Simulation summary

BIn2N3 [P3m1] by MACE-MPA-0 (machine-learned potential) -> lowest zone-center optical phonon frequency (negative if imaginary) -165.6 cm-1
ordered SnS1.5Se0.5 [P3m1] by GW (G0W0 from PBE) -> theoretical VBM–CBM gap 1.22 eV